Computed values

Crystal & Symmetry & Theory & Result \\
\hline
monoclinic Rb6InBi3 & P2_1/m & r²SCAN+rVV10 & electrons per atom (filled shells, Rb 4p) 6.0; band centre from the valence band top (filled shells, Rb 4p) -12.43 eV; electrons per atom (filled shells, In 5s) 1.2; band centre from the valence band top (filled shells, In 5s) -5.19 eV; electrons per atom (filled shells, In 5p) 2.0; electrons per atom (filled shells, Bi 6s) 1.8 \\
tetragonal Mn3Ni7Ge2 & I4/mmm & r²SCAN & electrons per atom (filled shells, Ge 4p) 3.3; band centre from the Fermi level (filled shells, Ge 4p) -4.80 eV \\
trigonal Ti6NbMo2 & P-3m1 & r²SCAN & electrons per atom (filled shells, Ti 3d) 2.9; band centre from the Fermi level (filled shells, Ti 3d) -1.34 eV; electrons per atom (filled shells, Nb 4d) 4.6; band centre from the Fermi level (filled shells, Nb 4d) -1.41 eV; electrons per atom (filled shells, Mo 4d) 5.5; band centre from the Fermi level (filled shells, Mo 4d) -1.97 eV \\
monoclinic Sr2TiO(PO4)2 & Cc & r²SCAN & electrons per atom (filled shells, Ti 3d) 1.9; band centre from the valence band top (filled shells, Ti 3d) -3.12 eV; electrons per atom (filled shells, P 3p) 1.0; band centre from the valence band top (filled shells, P 3p) -4.84 eV; electrons per atom (filled shells, O 2p) 5.0; band centre from the valence band top (filled shells, O 2p) -2.49 eV \\
L10 CrPt & - & r²SCAN & electrons per atom (filled shells, Cr 3d) 4.9; band centre from the Fermi level (filled shells, Cr 3d) -2.00 eV; electrons per atom (filled shells, Pt 5d) 8.9; band centre from the Fermi level (filled shells, Pt 5d) -3.91 eV \\
triclinic C12H13Br2N3Pd & P-1 & r²SCAN+rVV10 & electrons per atom (filled shells, N 2p) 3.1; band centre from the valence band top (filled shells, N 2p) -5.80 eV; electrons per atom (filled shells, H 1s) 0.7; band centre from the valence band top (filled shells, H 1s) -5.87 eV; electrons per atom (filled shells, Pd 4d) 8.8; band centre from the valence band top (filled shells, Pd 4d) -1.75 eV \\
orthorhombic CaLa2Sn5 & Cmcm & r²SCAN & electrons per atom (filled shells, La 5d) 2.3; band centre from the Fermi level (filled shells, La 5d) -2.48 eV; electrons per atom (filled shells, La 4f) 0.2; band centre from the Fermi level (filled shells, La 4f) -1.44 eV; electrons per atom (filled shells, Sn 5s) 1.5; band centre from the Fermi level (filled shells, Sn 5s) -7.46 eV \\
hexagonal W2MoTe2Se4 & P-6m2 & r²SCAN+rVV10 & electrons per atom (filled shells, Te 5p) 4.0; band centre from the valence band top (filled shells, Te 5p) -3.20 eV; electrons per atom (filled shells, Se 4p) 4.3; band centre from the valence band top (filled shells, Se 4p) -3.92 eV \\